Computed values

Crystal & Case & Functional & Remark & Result \\
\hline
bare (0001) surface of α-Al2O3 & surface Al atom (bonded to 3 O, and to Cl of the adsorbate; 0.2 Å above the adsorbate-free surface's top heavy atom) beside intact adsorbed SiCl4, 0.73 nm⁻² coverage & PBEsol ΔSCF on r2SCAN+rVV10 geometries & its lab check passed, but had no case like this; at best metastable, as a reacted form is lower & core-level Al 2p3/2 binding-energy shift (relative to the substrate's own line) 0.19 eV \\
clean (110)-oriented NiAl surface & surface Al atom (bonded to 6 Ni and 4 Al, and to C of the adsorbate; level with the adsorbate-free surface's top heavy atom) beside reacted GaMe3 (split into C2H6Ga (on Ni) and CH3 (on Al and Ni)), 1.08 nm⁻² coverage & r2SCAN ΔSCF on r2SCAN+rVV10 geometries & its lab check passed, but had no case like this; other products may be lower & core-level Al 2p3/2 binding-energy shift (relative to the substrate's own line) 0.25 eV; initial-state part of the Al 2p3/2 shift (relative to the substrate's own line) 0.33 eV; final-state (screening) part of the Al 2p3/2 shift (relative to the substrate's own line) -0.08 eV \\